First-principles data

TaNb3S8 (space group Immm) by r2SCAN (remark: doubtful: the cell and its end members may not have kept one structure) → mixing energy relative to NbS2 and TaS2 in the P42/mnm structure -3.147 meV atom⁻¹
ordered Ta0.75Nb0.25S2 (space group Immm, orthorhombic) by PET-OMAD-S (machine-learned potential) (remark: doubtful: the cell and its end members may not have kept one structure) → mixing energy relative to NbS2 and TaS2 in the P42/mnm structure -3.057 meV atom⁻¹